Computed values

Calculations on the Heusler AuAgZn2(110) surface (4.4 Å thick film) with r2SCAN+rVV10 (remark: doubtful: it includes the strain energy of another functional's geometry) yield a surface energy σ of 1.10 J/m². Calculations on the ThCr2Si2-type LaCo2P2(101) surface (3.5 Å thick film) with PBEsol yield a surface energy σ of 1.57 J/m².